First-principles data

[HSE06+BSE] h-BN in P63/mmc, +3% shear strain between [11-20] and [1-100]: binding energy of the lowest direct exciton = 0.805 eV, energy of the lowest bright exciton = 5.184 eV, refractive index at 589 nm with excitons = 2.189; vs lab value: unstrained BN (3-coordinated, P63/mmc): refractive index = 1.952 (at 589 nm, mean over crystal directions); unstrained BN (hBN, P63/mmc): exciton binding energy = 149 meV (single crystal, optical absorption and cathodoluminescence)